{"compound": "NaInGe2O6", "space_group": "C2/c", "method": "r2SCAN", "shear modulus μ [GPa]": 43, "modulus of elasticity in tension [GPa]": 110}